Calculated properties

1. single N adatom on uncoated TiN(100): r2SCAN+rVV10 minimum adatom–N distance in the ground-state adsorption geometry 1.40 Å, vertical distance above the outermost atom of the clean surface, at the minimum-energy site 1.11 Å, QTAIM (Bader) charge at the minimum-energy site -0.80 e, abs(μ_spin) on the adatom (Hirshfeld, lowest site) 0.00 μ_B